DFT results

ωB97X-D3(BJ) gives the vapor-phase ligand metathesis of Co(CH2CHCH2)(CO)3 with SiCl4 giving CoCl(CO)3 and SiCl3CH2CHCH2 a triplet-path TS entropy, step 2 of 2, at 298 K and 1 bar with respect to infinitely separated reactants of -147.4 J/(mol K) and a ΔZPE‡ (triplet path, step 2 of 2, relative to separated reactants) of -5.4 kJ mol⁻¹.